Calculated properties

crystal; theory; remark; calculated lower sheet's gap [eV]; calculated upper sheet's gap [eV]
2D heterostructure WSeS/PtTe2; HSE06 with r²SCAN's spin-orbit shift; -; 0.646; 1.904
2D heterostructure ZrS3/GeH; HSE06 with r²SCAN's spin-orbit shift; unreliable, as it has next to no gap; 1.952; 2.013
HfSe3 on GaSe; HSE06 with r²SCAN's spin-orbit shift; -; 2.983; 1.053
2D heterostructure PtTeSe/SnS; HSE06 with r²SCAN's spin-orbit shift; -; 2.126; 1.131
GeH on MoSi2N4; HSE06 with r²SCAN's spin-orbit shift; -; 2.396; 1.952
2D heterostructure PtSe2/PtTeS; HSE06 with r²SCAN's spin-orbit shift; -; 1.230; 1.741
2D heterostructure PtTe2/W0.5Mo0.5Se2; HSE06 with r²SCAN's spin-orbit shift; -; 1.759; 0.646
MoSSe on Mo0.75W0.25Te2; HSE06 with r²SCAN's spin-orbit shift; -; 1.328; 1.938
HfNBr on SnS; HSE06 with r²SCAN's spin-orbit shift; -; 2.126; 2.972
2D heterostructure WTeSe/W0.75Mo0.25Se2; HSE06 with r²SCAN's spin-orbit shift; -; 1.741; 1.493
2D heterostructure MoS2/In2Se3-tet; HSE06 with r²SCAN's spin-orbit shift; -; 1.504; 2.074
2D heterostructure phosphorene/SiH; HSE06 with r²SCAN's spin-orbit shift; -; 2.907; 1.554
Mo0.25W0.75Se2 on HfNCl; HSE06 with r²SCAN's spin-orbit shift; -; 3.373; 1.741
2D heterostructure ZrSSe/SiH; HSE06 with r²SCAN's spin-orbit shift; unreliable, as it has next to no gap; 2.907; 1.376
2D heterostructure GaS/MgAl2S4; HSE06 with r²SCAN's spin-orbit shift; -; 3.018; 3.297
2D heterostructure PtTeSe/ZrSSe; HSE06 with r²SCAN's spin-orbit shift; -; 1.376; 1.131
2D heterostructure W0.75Mo0.25Se2/ZrSe2; HSE06 with r²SCAN's spin-orbit shift; -; 1.075; 1.741
Mo0.25W0.75Te2 on PtS2; HSE06 with r²SCAN's spin-orbit shift; -; 2.621; 1.223
2D heterostructure WSeS/WSeTe; HSE06 with r²SCAN's spin-orbit shift; -; 1.493; 1.904
2D heterostructure PtSTe/In2Se3-oct; HSE06 with r²SCAN's spin-orbit shift; unreliable, as it has next to no gap; 1.504; 1.230
2D heterostructure W0.75Mo0.25Te2/MoS2; HSE06 with r²SCAN's spin-orbit shift; -; 2.074; 1.223
PtSeTe on In2Se3-oct; HSE06 with r²SCAN's spin-orbit shift; unreliable, as it has next to no gap; 1.504; 1.131
MgPSe3 on SnSe2; HSE06 with r²SCAN's spin-orbit shift; -; 1.452; 3.039
2D heterostructure PtSTe/MoS2; HSE06 with r²SCAN's spin-orbit shift; -; 2.074; 1.230
2D heterostructure SnSe/SnSe2; HSE06 with r²SCAN's spin-orbit shift; unreliable, as it has next to no gap; 1.452; 1.510
2D heterostructure W0.25Mo0.75Se2/MoSSe; HSE06 with r²SCAN's spin-orbit shift; -; 1.938; 1.776
MgAl2Se4 on MoTeS; HSE06 with r²SCAN's spin-orbit shift; -; 1.490; 2.101
HfS3 on InSe; HSE06 with r²SCAN's spin-orbit shift; -; 2.388; 1.937
2D heterostructure ZrSe2/HfS2; HSE06 with r²SCAN's spin-orbit shift; -; 2.007; 1.075
ZrNBr on PtSSe; HSE06 with r²SCAN's spin-orbit shift; -; 2.111; 2.579
Mo0.5W0.5S2 on MoSe2; HSE06 with r²SCAN's spin-orbit shift; -; 1.795; 2.051
2D heterostructure HgI2/WSi2N4; HSE06 with r²SCAN's spin-orbit shift; -; 2.730; 2.560